First-principles data

Task: estimate the PET-OMat-S (machine-learned potential) result for Ti2Ni2GeSi (P21/m) (-0.5% biaxial strain in the (010) plane).
Answer: E_strain 0.483 meV per atom and average in-plane normal stress (+ tensile, − compressive) -1.095 GPa

Task: estimate the revPBE+D3(BJ) result for Sn2CSi5 (Cmm2) (-2.25% uniaxial strain along [010]).
Answer: E_strain 4.399 meV per atom and tension-positive uniaxial stress -3.189 GPa

Q: What does MACE-MPA-0 (machine-learned potential) give for Mg3ZnO4 (R3m) (+2% biaxial strain in the (0001) plane)?
A: The E_strain is 8.347 meV per atom and the average in-plane normal stress (+ tensile, − compressive) is 6.559 GPa.

Task: estimate the PBEsol result for MgS (P63mc) (-1.5% biaxial strain in the (0001) plane).
Answer: E_strain 3.230 meV per atom and average in-plane normal stress (+ tensile, − compressive) -1.542 GPa

Q: What does PBE give for W2S3Se (P3m1) (+2% uniaxial strain along [11-20]) (remark: doubtful: it includes the strain energy of another functional's geometry)?
A: The E_strain is -0.868 meV per atom.

Task: estimate the SevenNet-l3i5 (machine-learned potential) result for MgSnSi2O7 (C2) (+3.38% shear strain between [001] and [010]).
Answer: E_strain 3.871 meV per atom and shear stress σ_s 3.150 GPa

Task: estimate the PET-MAD-S 1.6 (machine-learned potential) result for GeSiN2O (Cm) (-3.6% biaxial strain in the (001) plane).
Answer: E_strain 30.89 meV per atom and average in-plane normal stress (+ tensile, − compressive) -11.11 GPa

Task: estimate the SevenNet-0 (machine-learned potential) result for BaSrIn2O5 (Cc) (+1% uniaxial strain along [100]).
Answer: E_strain 0.459 meV per atom and tension-positive uniaxial stress 0.868 GPa

Task: estimate the rVV10 result for Ge2Sc2Te5 (P-3m1) (-1.2% biaxial strain in the (0001) plane).
Answer: E_strain 2.196 meV per atom and average in-plane normal stress (+ tensile, − compressive) -0.998 GPa

Q: What does PBEsol give for CdSeO3 (Pnma) (+0.8% biaxial strain in the (010) plane)?
A: The E_strain is 0.541 meV per atom and the average in-plane normal stress (+ tensile, − compressive) is 0.931 GPa.

Q: What does CHGNet 0.3.0 (machine-learned potential) give for NiAgIn (P3m1) (+2% uniaxial strain along [1-100], other dimensions held)?
A: The E_strain is 2.624 meV per atom and the tension-positive uniaxial stress is 2.487 GPa.

Q: What does PBE+D3(BJ) give for trigonal Te (P3221) (+2.4% uniaxial strain along [0001])?
A: The E_strain is 3.178 meV per atom and the tension-positive uniaxial stress is 1.367 GPa.

Q: What does PET-OMat-S (machine-learned potential) give for LaAsTe (Pnma) (+3.6% biaxial strain in the (001) plane)?
A: The E_strain is 25.75 meV per atom and the average in-plane normal stress (+ tensile, − compressive) is 3.646 GPa.

Task: estimate the PBEsol result for Ga3AlO6 (Cm) (-0.75% biaxial strain in the (010) plane).
Answer: E_strain 1.477 meV per atom and average in-plane normal stress (+ tensile, − compressive) -2.738 GPa

Task: estimate the PET-OMat-S+D3(BJ) (machine-learned potential) result for an ultrathin sheet of SnGeBi4Se8 (+2% biaxial strain in its plane).
Answer: E_strain 3.699 meV per atom and mean normal membrane stress (tension positive) 1.419 N/m

Q: What does PET-OMat-S (machine-learned potential) give for MgCo3O4 (P2/m) (-2.4% uniaxial strain along [010]) (remark: doubtful)?
A: The E_strain is 3.945 meV per atom and the tension-positive uniaxial stress is -5.457 GPa.

Task: estimate the EAM (force field) result for CoNi3 (I4/mmm) (+2% uniaxial strain along [001]).
Answer: E_strain 1.802 meV per atom and tension-positive uniaxial stress 2.631 GPa

Q: What does r2SCAN give for zinc-blende SiGe (F-43m) (-1.5% biaxial strain in the (001) plane)?
A: The E_strain is 5.263 meV per atom and the average in-plane normal stress (+ tensile, − compressive) is -2.557 GPa.

Task: estimate the SevenNet-0 (machine-learned potential) result for C15 HfZn2 (Fd-3m) (+4.5% shear strain between [001] and [110]).
Answer: E_strain 3.061 meV per atom and shear stress σ_s 1.336 GPa

Q: What does r2SCAN give for InSb-I (-1% uniaxial strain along [111])?
A: The E_strain is 0.719 meV per atom and the tension-positive uniaxial stress is -0.680 GPa.

Task: estimate the PET-OMat-S (machine-learned potential) result for MgSc7 (P-6m2) (+2.4% biaxial strain in the (0001) plane).
Answer: E_strain 8.373 meV per atom and average in-plane normal stress (+ tensile, − compressive) 2.209 GPa

Task: estimate the r2SCAN result for an ultrathin sheet of BiGe2SbS5 (+2.25% biaxial strain in its plane).
Answer: E_strain 8.204 meV per atom and mean normal membrane stress (tension positive) 3.812 N/m

Task: estimate the PBEsol result for In3Al2P5 (R3m) (+2.4% uniaxial strain along [0001], other dimensions held).
Answer: E_strain 5.733 meV per atom and tension-positive uniaxial stress 3.263 GPa

Q: What does MACE-MPA-0 (machine-learned potential) give for LuAuGe (P63mc) (+1% uniaxial strain along [0001])?
A: The E_strain is 0.433 meV per atom and the tension-positive uniaxial stress is 0.694 GPa.

Task: estimate the GFN1-xTB (tight binding) result for Ga5AlAs6 (Cm) (+1.5% biaxial strain in the (001) plane).
Answer: E_strain 3.408 meV per atom and average in-plane normal stress (+ tensile, − compressive) 1.599 GPa

Task: estimate the vdW-DF-cx result for GeSc4Te7 (P-3m1) (-1.6% biaxial strain in the (0001) plane).
Answer: E_strain 3.707 meV per atom and average in-plane normal stress (+ tensile, − compressive) -1.460 GPa

Task: estimate the PET-OMat-S (machine-learned potential) result for face-centered cubic Co (-1.2% biaxial strain in the (001) plane).
Answer: E_strain 2.365 meV per atom and average in-plane normal stress (+ tensile, − compressive) -2.993 GPa

Task: estimate the EAM (force field) result for MoW3 (Fm-3m) (+1% biaxial strain in the (001) plane).
Answer: E_strain 5.323 meV per atom and average in-plane normal stress (+ tensile, − compressive) 5.311 GPa

Q: What does SevenNet-0 (machine-learned potential) give for LaYO3 (P3m1) (+1.2% uniaxial strain along [1-100])?
A: The E_strain is -0.122 meV per atom and the tension-positive uniaxial stress is -0.230 GPa.

Q: What does MACE-MPA-0 (machine-learned potential) give for Mg3Pd3As4 (P-43m) (+0.8% uniaxial strain along [111])?
A: The E_strain is -0.283 meV per atom and the tension-positive uniaxial stress is -0.447 GPa.

Q: What does PET-OMat-S (machine-learned potential) give for GeSi4 (R3m) (+1.12% shear strain between [11-20] and [1-100])?
A: The E_strain is 0.547 meV per atom and the shear stress σ_s is 0.718 GPa.

Task: estimate the PBEsol result for HfSn3O8 (C222) (-0.75% biaxial strain in the (001) plane).
Answer: E_strain 0.946 meV per atom and average in-plane normal stress (+ tensile, − compressive) -1.297 GPa